Calculated properties

Within a mean-field microkinetic model on rev-vdW-DF2 (worse than guessing on published processes), thermal ALD of Ir on Ir(100) using Ir(C$_2$H$_4$)$_2$(acac) and Si$_2$H$_6$ (doses: 10 Pa for 2 s then 100 Pa for 10 s, with 5 s purges, acac: acetylacetonate) (remark: this model missed its lab check; the precursor already loosens a ligand as it lands; the model has no sink for the precursor's carbon, so any that stays limits growth; no growth of Ir, with solid SiC favoured; that may be false, as this functional puts deposition too far uphill) is found to have a net per-cycle Ir growth at 200 °C of 0.00 atoms/nm², a net per-cycle Ir growth at 300 °C of 0.00 atoms/nm² and a net per-cycle Ir growth at 400 °C of 0.00 atoms/nm².